Relaxed structures from a DFT study of these cases:
- an N vacancy with added 2 H near the interface of Al2O3 on GaN(0001)
- an N vacancy near the interface of Al2O3 on GaN(0001)

They can include metastable forms and reference structures, such as a clean host or a free molecule. Learned potentials proposed many of the starting structures, and made any amorphous part.

A periodic cell (Al52Ga75H6N74O79, charge -4, net moment 1 μB), relaxed in r2SCAN:
286
Lattice="11.4785 0 0 -0.4415 11.47 0 -0.3313 -0.3754 23.6772" pbc="T T T"
N 7.865 5.497 0.012
N 0.794 10.093 0.007
N 8.742 2.462 0.087
N 2.527 4.007 0.066
N 10.957 4.792 0.107
N 4.753 6.266 0.147
N 6.965 8.557 0.129
N 6.543 0.181 0.209
N 0.337 1.697 0.167
N 1.689 7.066 0.228
N 3.913 9.372 0.176
N 10.047 7.839 0.268
N 9.156 10.894 0.264
Ga 5.159 1.491 0.665
Ga 2.159 2.195 0.697
Ga 7.355 3.741 0.67
Ga 4.314 4.47 0.742
Ga 2.544 10.635 0.731
Ga 8.301 0.74 0.843
Ga 10.476 3.015 0.762
Ga 1.227 5.249 0.794
Ga 9.578 6.01 0.793
Ga 6.56 6.753 0.763
Ga 3.484 7.577 0.806
Ga 0.345 8.364 0.817
Ga 5.678 9.839 0.817
Ga 10.969 11.348 0.784
Ga 8.686 9.089 0.875
N 5.183 1.458 2.649
N 2.108 2.216 2.661
N 10.495 2.986 2.709
N 7.39 3.742 2.663
N 4.305 4.5 2.695
N 1.224 5.276 2.728
N 9.607 6.027 2.736
N 6.534 6.8 2.715
N 3.44 7.577 2.737
N 0.35 8.345 2.747
N 5.655 9.873 2.745
N 2.538 10.641 2.686
N 10.948 11.392 2.723
N 8.285 0.708 2.766
N 8.72 9.105 2.792
Ga 3.429 0.954 3.342
Ga 5.636 3.229 3.339
Ga 4.767 6.28 3.346
Ga 6.505 0.204 3.369
Ga 0.35 1.714 3.359
Ga 8.722 2.5 3.376
Ga 2.547 3.99 3.359
Ga 10.938 4.763 3.384
Ga 7.839 5.51 3.366
Ga 1.671 7.058 3.38
Ga 10.054 7.814 3.383
Ga 6.955 8.581 3.404
Ga 3.872 9.379 3.352
Ga 0.793 10.13 3.387
Ga 9.175 10.898 3.396
N 6.514 0.204 5.315
N 3.419 0.959 5.299
N 0.341 1.714 5.314
N 8.731 2.487 5.331
N 5.634 3.243 5.299
N 2.538 4.002 5.314
N 10.936 4.765 5.331
N 7.846 5.528 5.316
N 4.769 6.295 5.288
N 1.664 7.061 5.317
N 10.051 7.817 5.325
N 6.963 8.602 5.343
N 3.873 9.39 5.29
N 0.78 10.128 5.323
N 9.174 10.895 5.34
Ga 4.305 4.522 5.947
Ga 3.45 7.593 5.902
Ga 11.383 -0.067 5.987
Ga 8.282 0.698 5.976
Ga 5.178 1.467 5.961
Ga 2.098 2.224 5.985
Ga 10.501 2.984 5.989
Ga 7.394 3.753 5.971
Ga 1.219 5.28 5.983
Ga 9.609 6.037 5.981
Ga 6.527 6.811 5.96
Ga 0.335 8.341 5.961
Ga 8.743 9.104 5.983
Ga 5.634 9.891 5.963
Ga 2.542 10.646 5.966
N 3.466 7.619 7.806
N -0.096 -0.074 7.93
N 8.276 0.689 7.93
N 5.158 1.479 7.91
N 2.081 2.23 7.946
N 10.499 2.977 7.944
N 7.386 3.758 7.924
N 4.29 4.546 7.893
N 1.198 5.29 7.938
N 9.599 6.034 7.926
N 6.539 6.837 7.901
N 0.322 8.342 7.894
N 8.761 9.106 7.928
N 5.641 9.916 7.905
N 2.529 10.647 7.905
Ga 5.598 3.264 8.539
Ga 4.752 6.349 8.509
Ga 1.691 7.107 8.504
Ga 6.975 8.64 8.531
Ga 3.867 9.379 8.534
Ga 6.492 0.234 8.581
Ga 3.402 0.944 8.589
Ga 0.325 1.684 8.622
Ga 8.721 2.474 8.556
Ga 2.533 4.026 8.584
Ga 10.906 4.771 8.622
Ga 7.833 5.549 8.576
Ga 10.069 7.8 8.614
Ga 0.776 10.098 8.606
Ga 9.183 10.894 8.586
H 2.331 7.065 9.991
N 4.809 6.368 10.429
N 6.454 0.305 10.544
N 3.363 0.932 10.545
N 8.693 2.455 10.495
N 5.567 3.284 10.479
N 2.523 4.037 10.537
N 7.788 5.53 10.537
N 6.98 8.698 10.465
N 3.902 9.432 10.459
N 0.772 10.015 10.522
N 9.191 10.901 10.536
N 0.302 1.633 10.611
N 10.814 4.7 10.577
N 9.999 7.751 10.555
Ga 2.071 2.241 11.142
Ga 10.442 2.919 11.141
Ga 7.349 3.728 11.057
Ga 4.299 4.635 11.086
Ga 1.148 5.428 11.144
Ga 6.52 6.896 11.089
Ga 8.774 9.117 11.107
Ga 5.633 9.959 11.064
Ga 8.26 0.681 11.189
Ga 5.065 1.557 11.201
Ga 3.478 7.644 11.173
Ga 2.495 10.564 11.178
Ga 9.523 6.002 11.267
Ga 0.421 7.928 11.28
Ga -0.5 11.236 11.259
H 2.021 8.213 11.772
H 8.296 0.625 12.725
O 7.29 3.346 12.894
O 1.019 4.795 12.947
O 4.791 4.826 12.935
O 6.668 7.389 12.863
O 4.06 7.551 12.949
O 5.404 10.012 12.904
O 4.628 2.055 13.025
O 1.829 2.235 13.015
O 9.085 8.995 12.952
O 10.372 2.878 13.114
O -0.222 10.704 13.082
O 2.593 10.824 13.086
O 9.041 6.101 13.159
O 0.114 7.786 13.361
Al 8.214 7.668 13.687
Al 0.549 3.314 13.774
Al 5.607 3.38 13.768
Al 5.397 8.389 13.822
Al 8.715 2.873 13.895
Al 4.038 6.106 13.936
Al 0.79 6.254 13.918
Al 4.181 10.827 13.944
Al 10.616 9.214 14.036
Al 3.035 2.337 14.345
Al 1.154 11.177 14.263
O 2.411 6.199 14.743
O 8.641 1.309 14.78
O -0.35 5.294 14.934
Al 9.328 5.711 14.929
O 6.974 8.6 14.897
O 5.526 0.468 14.983
O 4.146 3.624 15.011
O 4.304 9.395 14.999
O 0.403 0.821 15.103
O 5.09 6.806 15.142
O 3.061 0.737 15.221
O 6.643 2.96 15.247
O 8.955 3.989 15.2
O 9.527 7.598 15.158
O 9.469 10.23 15.24
O 1.446 3.094 15.33
O 0.747 9.71 15.261
Al 10.154 0.49 15.351
Al 7.011 1.153 15.586
O 7.52 5.902 15.732
Al 7.986 9.614 15.957
Al 6.502 7.294 16.16
Al 7.456 4.188 16.323
Al 4.484 0.83 16.488
Al 2.407 6.473 16.491
O 7.245 11.063 16.55
Al 0.68 1.964 16.583
Al 4.34 3.959 16.73
Al -0.179 5.07 16.675
Al 4.072 9.133 16.674
O 10.367 1.4 16.835
O 2.577 8.204 16.837
Al 0.987 9.128 16.885
O 9.712 5.821 17.039
O 0.775 6.439 17.032
Al 9.593 7.599 17.037
O 7.957 8.284 17.148
O 6.143 1.407 17.204
O 3.831 2.36 17.294
O 5.921 4.481 17.406
O 3.243 5.22 17.42
O 5.331 8.052 17.378
O 10.781 8.869 17.433
O -0.022 3.523 17.493
O 3.976 10.74 17.454
O 8.515 3.785 17.796
Al 9.609 2.443 17.998
Al 7.162 0.348 18.065
O 1.515 1.368 18.088
O 1.57 9.856 18.471
O 8.515 1.176 18.724
Al 9.06 5.338 18.715
Al 3.321 2.318 18.979
O 9.705 7.251 19.051
Al 5.071 7.669 19.081
Al 10.265 9.267 19.123
Al 1.531 -0.026 19.193
Al 5.894 4.628 19.224
O 5.915 10.785 19.243
O 2.136 3.67 19.318
O 8.681 10.118 19.327
Al 4.097 10.652 19.349
O -0.628 10.996 19.294
Al 0.318 3.458 19.376
O 10.722 4.956 19.439
Al 2.93 5.314 19.361
O 4.651 6.004 19.426
O 3.751 8.812 19.412
O 10.583 2.177 19.496
O 1.699 6.642 19.502
O 3.404 0.599 19.584
Al 9.868 0.484 19.659
O 4.81 3.26 19.68
O 7.539 5.21 19.704
Al 1.955 8.447 19.65
Al -0.174 6.664 19.809
Al 7.121 9.67 19.846
O 6.508 8.08 19.933
O 0.139 8.503 20.075
O 1.585 -0.279 21.112
O 6.742 2.092 21.311
O 0.543 3.623 21.291
O 3.056 5.113 21.286
O 3.987 10.623 21.305
O 9.316 0.623 21.384
O 3.392 2.279 21.524
O 5.813 4.772 21.502
O 10.796 6.315 21.545
O 2.055 8.666 21.463
Al 5.244 2.933 21.561
O 8.973 3.856 21.555
O 7.246 9.756 21.614
Al 3.165 0.455 21.669
Al 7.61 5.132 21.659
O 8.028 6.92 21.709
O 4.828 7.641 21.717
O 10.02 9.263 21.699
Al 0.48 9.595 21.752
Al 8.354 2.133 21.884
Al 2.235 3.636 21.87
Al 10.617 4.518 21.913
Al 6.636 8.066 21.885
Al 4.479 5.891 21.97
Al 3.676 9.011 22.011
Al 9.636 7.525 22.123
Al 8.765 10.479 22.131
H -0.014 1.302 22.821
H 6.246 -0.22 22.864
H 1.353 6.714 22.884
N 3.096 0.512 23.625
N 5.261 2.869 23.614

A periodic cell (Al52Ga75H6N74O79, charge -4, net moment 1 μB), relaxed in r2SCAN:
286
Lattice="11.4785 0 0 -0.4415 11.47 0 -0.3313 -0.3754 23.6772" pbc="T T T"
N 7.859 5.479 0.013
N 0.788 10.073 0.011
N 8.737 2.437 0.084
N 2.525 3.987 0.069
N 10.951 4.771 0.089
N 4.747 6.248 0.135
N 6.96 8.538 0.128
N 6.536 0.158 0.209
N 0.333 1.67 0.16
N 1.684 7.048 0.224
N 3.905 9.353 0.171
N 10.042 7.819 0.27
N 9.147 10.87 0.267
Ga 5.154 1.468 0.664
Ga 2.154 2.172 0.689
Ga 10.473 2.993 0.745
Ga 7.354 3.72 0.663
Ga 4.312 4.455 0.737
Ga 2.538 10.611 0.735
Ga 8.295 0.717 0.841
Ga 1.218 5.229 0.783
Ga 9.576 5.988 0.784
Ga 6.551 6.734 0.757
Ga 3.481 7.557 0.8
Ga 0.341 8.343 0.816
Ga 5.668 9.815 0.817
Ga 10.962 11.322 0.784
Ga 8.681 9.065 0.877
N 5.182 1.432 2.645
N 2.109 2.183 2.648
N 10.496 2.955 2.689
N 7.391 3.718 2.653
N 4.311 4.48 2.685
N 1.224 5.25 2.715
N 9.605 6.007 2.724
N 6.528 6.778 2.708
N 3.438 7.551 2.728
N 0.352 8.32 2.743
N 5.647 9.846 2.745
N 2.537 10.609 2.691
N 10.951 11.361 2.72
N 8.282 0.68 2.761
N 8.721 9.079 2.792
Ga 3.429 0.922 3.341
Ga 5.637 3.205 3.332
Ga 2.551 3.959 3.337
Ga 6.502 0.175 3.369
Ga 0.35 1.686 3.35
Ga 8.723 2.474 3.365
Ga 10.932 4.734 3.362
Ga 7.837 5.489 3.353
Ga 4.761 6.262 3.353
Ga 1.672 7.033 3.38
Ga 10.06 7.791 3.387
Ga 6.953 8.558 3.402
Ga 3.867 9.344 3.368
Ga 0.793 10.097 3.402
Ga 9.177 10.873 3.393
N 6.514 0.172 5.311
N 3.424 0.922 5.291
N 0.346 1.682 5.297
N 8.733 2.46 5.312
N 5.641 3.216 5.283
N 2.553 3.958 5.273
N 10.923 4.731 5.292
N 7.844 5.509 5.295
N 4.761 6.279 5.29
N 1.665 7.024 5.306
N 10.066 7.797 5.324
N 6.965 8.581 5.333
N 3.867 9.343 5.305
N 0.786 10.088 5.336
N 9.183 10.874 5.33
Ga 4.307 4.496 5.933
Ga 1.219 5.229 5.94
Ga 8.287 0.673 5.966
Ga 5.181 1.442 5.958
Ga 2.104 2.193 5.975
Ga 10.507 2.954 5.977
Ga 7.402 3.733 5.956
Ga 9.612 6.012 5.962
Ga 6.527 6.789 5.955
Ga 3.424 7.551 5.965
Ga 0.357 8.292 6.01
Ga 8.748 9.082 5.974
Ga 5.628 9.857 5.971
Ga 2.549 10.612 5.983
Ga 10.952 11.374 5.992
N 1.192 5.172 7.836
N -0.076 -0.101 7.931
N 8.288 0.67 7.909
N 5.169 1.459 7.898
N 2.096 2.182 7.92
N 10.502 2.933 7.921
N 7.403 3.745 7.897
N 4.302 4.521 7.865
N 9.607 6.013 7.893
N 6.551 6.822 7.885
N 3.424 7.563 7.876
N 0.358 8.283 7.935
N 8.765 9.099 7.906
N 5.632 9.884 7.906
N 2.547 10.618 7.916
Ga 8.728 2.458 8.543
Ga 5.616 3.255 8.519
Ga 4.763 6.324 8.503
Ga 6.986 8.625 8.527
Ga 6.505 0.209 8.56
Ga 3.412 0.923 8.599
Ga 0.347 1.666 8.627
Ga 2.541 3.981 8.559
Ga 10.918 4.741 8.576
Ga 7.849 5.538 8.565
Ga 10.075 7.785 8.593
Ga 3.857 9.334 8.576
Ga 0.797 10.059 8.614
Ga 9.198 10.88 8.577
Ga 1.651 6.938 8.724
H 2.159 7.891 10.191
N 5.606 3.311 10.44
N 4.838 6.383 10.41
N 6.506 0.315 10.502
N 3.393 0.957 10.549
N 8.716 2.476 10.475
N 2.567 3.983 10.495
N 10.825 4.722 10.52
N 7.818 5.551 10.519
N 10.015 7.778 10.51
N 7.009 8.713 10.456
N 3.945 9.478 10.507
N 0.808 10.082 10.536
N 9.219 10.918 10.525
N 0.332 1.665 10.62
Ga 1.202 5.497 10.943
Ga 7.373 3.754 11.047
Ga 10.463 2.96 11.124
Ga 4.306 4.641 11.056
Ga 6.546 6.91 11.079
Ga 8.81 9.127 11.092
Ga 5.683 9.987 11.063
Ga 8.293 0.706 11.167
Ga 5.13 1.572 11.158
Ga 2.106 2.267 11.198
Ga 9.569 6.034 11.233
Ga 3.499 7.654 11.161
Ga 2.534 10.623 11.197
Ga 0.505 8.059 11.261
Ga -0.48 11.286 11.255
H 2.589 6.313 11.638
H 8.336 0.672 12.705
O 0.94 4.968 12.812
O 4.82 1.968 12.944
O 7.3 3.408 12.889
O 4.758 4.826 12.921
O 6.705 7.419 12.856
O 4.078 7.661 12.936
O 9.138 9.024 12.947
O 5.487 10.071 12.907
O 1.812 2.436 13.081
O 10.343 2.958 13.084
O 9.075 6.115 13.128
O -0.194 10.803 13.094
O 2.612 10.913 13.115
Al 5.585 3.357 13.733
Al 8.264 7.689 13.677
Al 0.446 3.568 13.779
O 0.157 7.916 13.772
Al 5.436 8.438 13.814
Al 8.7 2.886 13.871
Al 4.038 6.169 13.871
Al 0.795 6.344 13.904
Al 4.232 10.875 13.892
Al 10.647 9.349 14.038
Al 1.613 -0.152 14.297
Al 2.803 2.506 14.559
O 2.432 6.176 14.707
O 8.606 1.327 14.778
O -0.348 5.205 14.858
Al 9.306 5.692 14.905
O 6.981 8.622 14.904
O 5.461 0.492 15.026
O 4.117 3.621 15.017
O 4.318 9.44 14.971
O 0.33 0.954 15.071
O 5.09 6.838 15.102
O 6.603 2.969 15.248
O 8.937 3.977 15.205
O 9.415 7.526 15.183
O 2.949 0.882 15.293
O 9.474 10.244 15.253
Al 10.113 0.518 15.355
O 1.324 3.238 15.41
O 0.795 9.953 15.37
Al 6.968 1.172 15.591
O 7.485 5.876 15.776
Al 7.984 9.621 15.975
Al 6.493 7.298 16.14
Al 7.439 4.172 16.333
Al 4.431 0.854 16.496
Al 2.411 6.456 16.456
O 7.231 11.077 16.547
Al 0.601 1.959 16.615
Al -0.167 4.981 16.614
Al 4.049 9.137 16.629
Al 4.356 3.97 16.734
O 2.546 8.199 16.806
O 10.316 1.326 16.896
Al 0.997 9.186 16.885
O 9.744 5.775 17.034
O 0.803 6.312 17.012
Al 9.575 7.555 17.017
O 6.112 1.414 17.223
O 7.956 8.3 17.175
O 3.808 2.389 17.317
O 5.918 4.465 17.434
O 3.272 5.238 17.419
O 5.306 8.053 17.358
O 10.802 8.806 17.414
O 3.932 10.738 17.442
O -0.12 3.474 17.533
O 8.493 3.76 17.807
Al 9.584 2.421 18.032
Al 7.133 0.348 18.067
O 1.475 1.371 18.103
O 1.569 9.853 18.5
Al 9.062 5.309 18.706
O 8.476 1.159 18.769
Al 3.319 2.327 19.002
O 9.695 7.214 19.045
Al 5.055 7.657 19.057
Al 10.259 9.238 19.091
Al 1.511 -0.027 19.2
Al 5.889 4.618 19.24
O 5.89 10.754 19.226
O 2.117 3.671 19.312
Al 2.913 5.315 19.34
O 8.677 10.089 19.337
Al 4.066 10.633 19.327
O -0.641 10.967 19.285
Al 0.299 3.421 19.392
O 4.641 5.996 19.449
O 3.734 8.79 19.42
O 10.558 2.142 19.536
O 10.696 4.916 19.502
O 1.678 6.633 19.499
O 3.385 0.597 19.587
Al 9.848 0.447 19.661
O 4.806 3.249 19.703
O 7.54 5.191 19.715
Al 1.934 8.433 19.653
Al -0.189 6.641 19.808
Al 7.106 9.645 19.827
O 6.489 8.056 19.927
O 0.115 8.487 20.077
O 1.561 -0.284 21.122
O 6.729 2.062 21.325
O 0.541 3.584 21.305
O 3.038 5.103 21.286
O 3.967 10.61 21.3
O 9.307 0.593 21.396
O 3.381 2.265 21.528
O 5.808 4.756 21.509
O 2.035 8.653 21.467
Al 5.238 2.915 21.566
O 8.958 3.831 21.564
O 10.797 6.308 21.556
O 7.228 9.736 21.603
Al 3.152 0.439 21.665
Al 7.606 5.115 21.653
O 8.021 6.906 21.713
O 4.819 7.631 21.728
O 10.012 9.245 21.721
Al 0.461 9.58 21.75
Al 8.347 2.106 21.878
Al 2.23 3.624 21.872
Al 10.608 4.502 21.881
Al 6.625 8.049 21.876
Al 4.47 5.88 21.952
Al 3.662 8.996 22.002
Al 9.63 7.509 22.125
Al 8.747 10.451 22.131
H -0.015 1.27 22.815
H 6.239 -0.244 22.865
H 1.345 6.7 22.881
N 3.09 0.491 23.626
N 5.255 2.848 23.618

A periodic cell (Al52Ga75H6N74O79, charge -3), relaxed in r2SCAN:
286
Lattice="11.4785 0 0 -0.4415 11.47 0 -0.3313 -0.3754 23.6772" pbc="T T T"
N 7.865 5.496 0.013
N 0.794 10.089 0.012
N 8.741 2.458 0.091
N 2.526 4.006 0.064
N 10.955 4.788 0.111
N 4.753 6.265 0.148
N 6.966 8.556 0.132
N 6.542 0.178 0.212
N 0.336 1.691 0.171
N 1.687 7.063 0.232
N 3.911 9.369 0.177
N 10.046 7.836 0.277
N 9.157 10.892 0.272
Ga 5.159 1.488 0.665
Ga 2.158 2.193 0.696
Ga 7.354 3.739 0.669
Ga 4.314 4.466 0.739
Ga 2.543 10.632 0.735
Ga 8.3 0.736 0.846
Ga 10.476 3.009 0.764
Ga 1.227 5.245 0.795
Ga 9.576 6.006 0.797
Ga 6.56 6.751 0.762
Ga 3.484 7.574 0.807
Ga 0.345 8.361 0.822
Ga 5.677 9.835 0.818
Ga 10.97 11.342 0.791
Ga 8.686 9.087 0.882
N 5.181 1.45 2.651
N 2.107 2.207 2.661
N 10.496 2.975 2.711
N 7.389 3.735 2.663
N 4.305 4.492 2.693
N 1.223 5.268 2.73
N 9.606 6.021 2.741
N 6.535 6.794 2.714
N 3.44 7.57 2.739
N 5.655 9.866 2.747
N 2.535 10.633 2.691
N 10.95 11.381 2.731
N 8.286 0.699 2.769
N 0.35 8.337 2.753
N 8.721 9.097 2.8
Ga 3.427 0.946 3.343
Ga 5.634 3.221 3.337
Ga 4.768 6.272 3.34
Ga 6.505 0.197 3.367
Ga 0.35 1.703 3.362
Ga 8.72 2.491 3.374
Ga 2.547 3.98 3.354
Ga 10.935 4.752 3.38
Ga 7.837 5.502 3.364
Ga 1.671 7.05 3.379
Ga 10.056 7.807 3.389
Ga 6.955 8.573 3.405
Ga 3.871 9.375 3.351
Ga 0.793 10.119 3.396
Ga 9.177 10.89 3.402
N 6.513 0.196 5.316
N 3.415 0.946 5.304
N 0.341 1.694 5.321
N 8.727 2.475 5.33
N 5.63 3.232 5.3
N 2.537 3.988 5.311
N 10.93 4.749 5.33
N 7.841 5.518 5.316
N 4.771 6.283 5.283
N 1.667 7.048 5.322
N 10.056 7.806 5.336
N 6.963 8.591 5.346
N 3.873 9.386 5.291
N 0.779 10.107 5.339
N 9.178 10.883 5.349
Ga 4.302 4.512 5.94
Ga 3.458 7.586 5.882
Ga 11.386 -0.085 6
Ga 8.282 0.686 5.974
Ga 5.175 1.456 5.959
Ga 2.096 2.213 5.986
Ga 10.497 2.963 5.981
Ga 7.392 3.741 5.967
Ga 1.214 5.261 5.964
Ga 9.603 6.023 5.974
Ga 6.525 6.8 5.958
Ga 0.339 8.32 5.976
Ga 8.742 9.092 5.984
Ga 5.636 9.884 5.958
Ga 2.538 10.636 5.973
N 3.484 7.619 7.79
N 8.279 0.671 7.931
N 5.151 1.466 7.911
N 10.495 2.946 7.94
N 7.381 3.742 7.924
N 4.283 4.542 7.893
N 1.185 5.268 7.925
N 9.585 6.016 7.923
N 6.532 6.827 7.906
N 0.341 8.294 7.932
N 8.764 9.087 7.934
N 5.644 9.91 7.905
N 2.517 10.636 7.924
N -0.082 -0.11 7.956
N 2.077 2.224 7.954
Ga 1.734 7.058 8.446
Ga 5.591 3.253 8.529
Ga 4.749 6.341 8.501
Ga 6.973 8.63 8.528
Ga 3.873 9.384 8.519
Ga 6.493 0.23 8.577
Ga 3.394 0.941 8.592
Ga 0.326 1.662 8.627
Ga 8.714 2.455 8.553
Ga 2.526 4.02 8.575
Ga 10.88 4.74 8.591
Ga 7.819 5.533 8.571
Ga 10.06 7.775 8.612
Ga 0.781 10.053 8.631
Ga 9.183 10.876 8.59
H 2.307 7.157 9.934
N 4.747 6.387 10.437
N 6.454 0.315 10.541
N 8.68 2.439 10.494
N 5.546 3.284 10.47
N 2.481 4.11 10.535
N 7.744 5.524 10.537
N 6.97 8.688 10.466
N 3.909 9.487 10.454
N 9.198 10.882 10.542
N 3.333 0.957 10.555
N 0.306 1.598 10.62
N 10.741 4.661 10.553
N 9.989 7.729 10.559
N 0.788 9.892 10.582
Ga 0.998 5.429 11.039
Ga 10.428 2.876 11.148
Ga 7.334 3.712 11.054
Ga 4.29 4.627 11.08
Ga 6.49 6.892 11.098
Ga 8.763 9.104 11.111
Ga 5.653 9.979 11.068
Ga 8.261 0.67 11.193
Ga 5.056 1.557 11.207
Ga 2.05 2.286 11.158
Ga 3.544 7.746 11.156
Ga 2.494 10.597 11.196
Ga 9.474 5.983 11.268
Ga 0.367 7.929 11.319
Ga -0.496 11.197 11.279
H 2.075 7.926 11.797
H 8.307 0.606 12.728
O 7.285 3.343 12.89
O 4.79 4.824 12.92
O 1.067 4.956 12.877
O 6.678 7.388 12.866
O 4.088 7.539 12.938
O 5.407 10.013 12.902
O 4.629 2.05 13.017
O 1.81 2.38 13.014
O 9.096 8.991 12.953
O 10.381 2.949 13.108
O -0.218 10.714 13.103
O 2.593 10.824 13.098
O 9.051 6.098 13.165
O 0.134 7.822 13.337
Al 8.224 7.666 13.693
Al 5.599 3.369 13.765
Al 0.531 3.501 13.785
Al 5.411 8.395 13.831
Al 8.719 2.887 13.888
Al 4.075 6.104 13.944
Al 4.191 10.84 13.945
Al 0.814 6.322 13.959
Al 10.61 9.229 14.061
Al 1.162 11.171 14.297
Al 2.979 2.381 14.374
O 2.445 6.224 14.736
O 8.647 1.319 14.768
O -0.309 5.215 14.881
Al 9.34 5.705 14.941
O 6.995 8.608 14.895
O 5.53 0.479 14.986
O 4.138 3.65 15.006
O 4.315 9.404 14.998
O 0.424 0.808 15.142
O 5.113 6.819 15.146
O 9.577 7.596 15.148
O 3.056 0.761 15.216
O 6.636 2.971 15.245
O 8.952 3.992 15.2
O 9.473 10.246 15.245
O 1.435 3.129 15.327
O 0.751 9.684 15.262
Al 10.163 0.509 15.355
Al 7.017 1.165 15.586
O 7.539 5.917 15.733
Al 7.992 9.63 15.965
Al 6.523 7.308 16.171
Al 7.452 4.198 16.32
Al 4.487 0.847 16.486
Al 2.444 6.501 16.484
Al 0.682 1.985 16.591
O 7.246 11.076 16.552
Al 4.341 3.972 16.731
Al -0.138 5.074 16.657
Al 4.094 9.155 16.679
O 10.359 1.447 16.825
O 2.607 8.221 16.846
O 0.773 6.506 16.904
Al 0.993 9.105 16.889
O 9.748 5.815 17.002
Al 9.616 7.598 17.037
O 7.977 8.284 17.135
O 6.147 1.424 17.202
O 3.828 2.373 17.289
O 5.92 4.499 17.402
O 3.232 5.227 17.416
O 5.35 8.07 17.382
O 10.782 8.882 17.436
O 0.024 3.55 17.498
O 3.981 10.759 17.455
O 8.515 3.802 17.79
Al 9.585 2.449 18.009
Al 7.153 0.357 18.069
O 1.52 1.382 18.096
O 1.567 9.855 18.472
O 8.51 1.177 18.731
Al 9.068 5.347 18.705
Al 3.318 2.323 18.977
O 9.704 7.233 19.024
Al 5.074 7.678 19.084
Al 10.271 9.289 19.118
Al 1.536 -0.02 19.193
Al 5.895 4.636 19.226
O 5.914 10.791 19.246
O 2.142 3.677 19.33
O 8.683 10.122 19.331
O -0.626 11.012 19.291
Al 0.322 3.465 19.376
O 10.725 4.961 19.434
Al 2.928 5.323 19.364
O 4.648 6.011 19.419
O 3.75 8.817 19.414
Al 4.096 10.657 19.356
O 10.577 2.19 19.49
O 1.681 6.646 19.462
O 3.403 0.603 19.586
Al 1.951 8.45 19.648
Al 9.869 0.494 19.666
O 4.812 3.264 19.676
O 7.544 5.215 19.701
Al -0.185 6.667 19.818
O 6.511 8.088 19.937
Al 7.122 9.68 19.855
O 0.128 8.504 20.075
O 1.584 -0.281 21.114
O 6.742 2.091 21.311
O 0.541 3.626 21.292
O 3.048 5.13 21.286
O 3.983 10.624 21.308
O 9.321 0.627 21.39
O 3.394 2.283 21.526
O 5.811 4.776 21.498
O 10.789 6.315 21.549
O 2.05 8.657 21.461
Al 5.245 2.933 21.558
O 8.972 3.856 21.557
O 7.246 9.761 21.621
Al 3.163 0.458 21.672
Al 7.611 5.134 21.654
O 8.028 6.923 21.711
O 4.829 7.644 21.718
O 10.021 9.264 21.709
Al 0.479 9.594 21.758
Al 8.352 2.134 21.888
Al 2.235 3.641 21.865
Al 10.614 4.516 21.918
Al 6.637 8.07 21.887
Al 4.479 5.895 21.972
Al 3.672 9.009 22.011
Al 9.633 7.527 22.134
Al 8.767 10.481 22.138
H -0.016 1.294 22.825
H 6.247 -0.224 22.867
H 1.352 6.712 22.888
N 3.094 0.511 23.628
N 5.261 2.867 23.615
